Computed values

compound, system, theory, remark, top harmonic frequency among the H vibrations [cm-1], q_Bader(H) [e]
an O vacancy holding one H in amorphous In-Ga-Sn oxide (In:Ga:Sn = 1:1:1), "charge +1, with H bonded to Ga at 1.74 Å, In at 2.15 Å, Sn at 2.25 Å, and 2.59 Å from the nearest O", r2SCAN meta-GGA, a learned potential made the glass; this method's wavenumbers just missed their lab check, 1403, -0.52
O vacancy capturing one H in amorphous Sn-Zn-O (Sn:Zn = 1:1), "q = +1, H–Zn = 1.87 Å, H–Sn = 1.93 Å, nearest O at 2.89 Å from H", r2SCAN meta-GGA, a learned potential made the glass; this method's wavenumbers just missed their lab check, 1194, -0.46
amorphous tin zinc oxide (Sn:Zn = 2:1 in atomic ratio) with interstitial hydrogen, "charge -1, H coordinated to Sn at 1.68 Å, nearest-neighbour O of H at 2.15 Å", r2SCAN meta-GGA, a learned potential made the glass; this method's wavenumbers just missed their lab check, 1996, -0.31
amorphous indium silicon zinc oxide (In:Si:Zn = 3:1:2 in atomic ratio) with interstitial hydrogen, "q = -1, H–Zn = 1.58 and 1.86 Å, nearest O at 2.35 Å from H", r2SCAN meta-GGA, a learned potential made the glass; this method's wavenumbers just missed their lab check, 1779, -0.42